- Cu2ScSb2O4Se2 (I4/mmm): r2SCAN+rVV10 mean atoms-in-molecules (AIM) basin volume for Cu 12.1 Å^3, mean atoms-in-molecules (AIM) basin volume for Sc 8.5 Å^3, mean atoms-in-molecules (AIM) basin volume for Sb 17.4 Å^3, mean atoms-in-molecules (AIM) basin volume for O 12.3 Å^3, mean atoms-in-molecules (AIM) basin volume for Se 24.0 Å^3
- tetragonal LaMg2Ge (P4/mmm, tetragonal): r2SCAN meta-GGA absorption cross section per particle volume (C_abs/V) for a small sphere immersed in water, 400 to 700 nm 19 μm²/μm³, absorption cross section per particle volume (C_abs/V) for a small sphere immersed in water, 700 to 1350 nm 5.7 μm²/μm³
- orthorhombic HfTi4Al (Cmmm, orthorhombic): r2SCAN meta-GGA density of states at the Fermi level with spin-orbit coupling 1.20 per eV per atom, cohesive energy including spin-orbit coupling 4.84 eV atom⁻¹
- monoclinic TlPbVO5 (C2/c, monoclinic): r2SCAN meta-GGA average electron effective mass 0.94 m_0
- Mg8Sn3Ge (Pm-3m): r2SCAN shifted to the HSE06 gap + SOC long-wavelength refractive index 3.95, electronic contribution to the dielectric constant 15.6, RI at 589 nm 5.68, direct optical absorption onset E_onset at 1 μm⁻¹ 1.47 eV, calculated absorption onset energy minus bandgap 1.24 eV, direct optical absorption onset E_onset at 10 μm⁻¹ 2.07 eV
- AuSn3Se2 (I4/mmm): r2SCAN+rVV10 heat of formation -0.32 eV atom⁻¹
- BaAgI3 (C2/m): r2SCAN+rVV10 avg. Bader charge (Ag) 0.35 e, avg. Bader charge (Ba) 1.52 e, avg. Bader charge (I) -0.62 e
- monoclinic Rb3Ca2PaS6 (C2/m, monoclinic): r2SCAN+rVV10 V/N 27.6 Å^3/atom